formula, space group, case, method, remark, result
Ge, Fd-3m, "ordered alloy with Pb substituting for 1 of 16 Ge atoms, cell formula Ge15Pb, SG F-43m, charge 0, tensile axis [111], other σ_ij = 0", HSE06 on r2SCAN geometries, "not checked against measurements; a rough estimate, from a coarse k-mesh; earlier instabilities weren't tested", "ideal strength in tension, estimated at the strain where the r2SCAN stress peaks 12.7 GPa"
Si, Fd-3m, "ordered alloy with C substituting for 1 of 8 Si atoms, cell formula Si7C, SG P-43m, charge 0, tensile axis [111], other σ_ij = 0", DFT-PBEsol, not checked against measurements; earlier instabilities weren't tested, tensile σ_ideal (first true-stress peak) 18.8 GPa; engineering tensile strain at peak stress 13.8 %; change in ideal tensile strength relative to the pure host -6.8 %
GaAs, F-43m, "ordered alloy with Al substituting for 1 of 4 Ga atoms, cell formula Ga3AlAs4, SG P-43m, charge 0, tensile axis [111], other σ_ij = 0", DFT-PBEsol, not checked against measurements; earlier instabilities weren't tested, tensile σ_ideal (first true-stress peak) 13.0 GPa; engineering tensile strain at peak stress 16 %; change in ideal tensile strength relative to the pure host 1.4 %
interstitial H at the Σ5 (310)[001] symmetric tilt grain boundary in bcc Mo, -, "0.31 nm² of boundary per H atom, tensile test along the boundary normal at T = 0 K, in-plane lattice constants held fixed, 52-site bicrystal, shortest in-plane dimension 5.2 Å, boundary separation 13 Å", DFT-PBEsol, not checked against measurements; usually a few % past an instability, "ideal tensile strength (ITS, max. normal stress) 27.6 GPa"
NiSi, Pnma, "structure type MnP, lattice parameters b < a < c, [001] tensile test under uniaxial stress conditions", DFT-PBEsol, "the same calculation in r2SCAN missed its lab check; the functionals may not fail in the same way; not well converged with the k-mesh, so an early peak may not be real", tensile σ_ideal (first true-stress peak) 6.27 GPa
AlN, P63mc, "ordered alloy with Ga substituting for 1 of 6 Al atoms, B4 parent lattice, cell formula Al5GaN6, cell symmetry P31m, total charge 0, tensile axis [0001], uniaxial stress conditions", HSE06 on r2SCAN geometries, not checked against measurements; earlier instabilities weren't tested, "ideal strength in tension, estimated at the strain where the r2SCAN stress peaks 41.0 GPa"
GeTe, R3m, "polar rhombohedral structure, in tension along [10-10], other stresses relaxed", HSE06 on r2SCAN geometries, "the same calculation in r2SCAN missed its lab check; a rough estimate, from a coarse k-mesh; the functionals may not fail in the same way", "ideal strength in tension, estimated at the strain where the r2SCAN stress peaks 1.63 GPa"
Sb substituting for Cu at the Σ5 (310)[001] symmetric tilt grain boundary in fcc Cu, -, "one Sb atom per 0.20 nm² of boundary, pulled along its normal at 0 K with the lateral lattice held, 40-site bicrystal 3.6 Å across at its narrowest with boundaries 12 Å apart", DFT-r2SCAN, not checked against measurements; usually a few % past an instability, "ideal tensile strength (ITS, max. normal stress) 12.9 GPa"
In, I4/mmm, "body-centred tetragonal structure, in tension along [110], other stresses relaxed", DFT-r2SCAN, "this method missed its lab check; in r2SCAN the structure is unstable, or nearly so, even before it's strained; so low a stress is rough, and there may be a later peak; the functionals may not fail in the same way; earlier instabilities weren't tested; the crystal gives way abruptly", tensile σ_ideal (first true-stress peak) 0.24 GPa
CoSi2, Fm-3m, "CaF2-type, under uniaxial tensile stress along [210]", DFT-PBEsol, the same calculation in r2SCAN missed its lab check; in r2SCAN an instability sets in before the peak, tensile σ_ideal (first true-stress peak) 32.6 GPa
LiTaO3, R3c, "LiNbO3-type crystal, [10-1-1] tensile test, cell otherwise free to relax", DFT-PBEsol, the same calculation in r2SCAN missed its lab check, tensile σ_ideal (first true-stress peak) 10.2 GPa
InP, F-43m, "relaxed [100] tensile loading at a fixed hydrostatic pressure of −2 GPa, stress and strain measured from equilibrium at that pressure", DFT-PBEsol, not checked against measurements, tensile σ_ideal (first true-stress peak) 16.8 GPa; engineering tensile strain at peak stress 32.5 %
Ta, Im-3m, "in tension along [100], other stresses relaxed", DFT-r2SCAN, this method missed its lab check, tensile σ_ideal (first true-stress peak) 13.8 GPa; ideal strength to Young's modulus ratio 0.099
Ru, P63/mmc, "relaxed [2-1-10] tensile loading at a fixed hydrostatic pressure of −2 GPa, stress and strain measured from equilibrium at that pressure", RPBE, not checked against measurements, tensile σ_ideal (first true-stress peak) 26.7 GPa; engineering tensile strain at peak stress 12.5 %
Bi substituting for Al at the Σ7 (321)[-111] symmetric tilt grain boundary in fcc Al, -, "0.30 nm² of boundary per Bi atom, tensile test along the boundary normal at T = 0 K, in-plane lattice constants held fixed, 52-site bicrystal, shortest in-plane dimension 4.9 Å, boundary separation 14 Å", DFT-r2SCAN, "not checked against measurements; a rearranged structure's, as it gave way in part first, so it may depend much on the loading steps; usually a few % past an instability", "ideal tensile strength (ITS, max. normal stress) 5.9 GPa"
CdTe, F-43m, "under uniaxial tension along [111], all other stress components relaxed", DFT-r2SCAN, this method missed its lab check, tensile σ_ideal (first true-stress peak) 6.56 GPa; ideal strength to Young's modulus ratio 0.127
TiN, Fm-3m, "under uniaxial tension along [210], all other stress components relaxed", RPBE, the same calculation in r2SCAN missed its lab check; in r2SCAN an instability sets in before the peak, tensile σ_ideal (first true-stress peak) 31.7 GPa
HfO2, P21/c, "baddeleyite structure, axes a < b < c, β = 100°, in tension along [101], other stresses relaxed", HSE06 on r2SCAN geometries, the same calculation in r2SCAN missed its lab check, "ideal strength in tension, estimated at the strain where the r2SCAN stress peaks 8.72 GPa"
C, Fd-3m, "under uniaxial tension along [210], all other stress components relaxed", DFT-r2SCAN, this method missed its lab check; in r2SCAN an instability sets in before the peak, tensile σ_ideal (first true-stress peak) 129.6 GPa; ideal strength to Young's modulus ratio 0.112